Computed values

A surface Zr atom (bonded to 7 O, and to S of the adsorbate; 1.5 Å below the adsorbate-free surface's top heavy atom) beside reacted MeSH (split into CH3S (on Zr) and H (on O)) on bare monoclinic-phase ZrO₂ (-111) substrate (surface coverage 0.75 nm⁻²) was studied in r2SCAN ΔSCF on r2SCAN+rVV10 geometries (remark: its lab check passed, but had no case like this; other products may be lower; less sure for a transition metal in a compound), where its core-level Zr 3d5/2 binding-energy shift (relative to the substrate's own line) equals 0.03 eV, its initial-state part of the Zr 3d5/2 shift (relative to the substrate's own line) equals 0.07 eV and its final-state (screening) part of the Zr 3d5/2 shift (relative to the substrate's own line) equals -0.04 eV.
Within HSE06 ΔSCF on r2SCAN+rVV10 geometries, a Zr atom (bonded to 3 N and C, and to 3 N of the surface) of intact adsorbed ZrCp(NMe2)3 on pristine β-Si₃N₄(0001) (surface coverage 0.67 nm⁻²) (remark: not checked against measurements; the surface is metastable, as it has a lower form; partly dissociated, with a bond stretched by over 18%; less sure, as electrons probably drifted into a level that the hole pulls down; less sure for a transition metal in a compound) is found to have a core-level Zr 3d5/2 binding-energy shift (relative to Zr bonded to 3 N and 5 C in gaseous ZrCp(NMe2)3) of 1.80 eV.